Simulation summary

At the rSCAN level, Al2AsP [P4/mmm, #123] shows a mixing enthalpy with respect to Fm-3m AlAs and Fm-3m AlP of 18.90 meV atom⁻¹.